r²SCAN gives cubic ordered KMg0.5Hg0.5F3 in Fm-3m a volume per atom of 15 Å³/atom.
r²SCAN predicts that ScFe12 in I4/mmm has a magnetization of 2.13 T and a Fermi-level spin polarization of -46 %.
r2SCAN+rVV10 gives orthorhombic Ag5PSe4Te2 in Amm2 a calculated band gap of 0.0 eV.
r²SCAN predicts that monoclinic NOSc2 in C2/c has an ε″ (interband, 3 eV) of 0.59 and an ε″ (interband, 5 eV) of 2.8.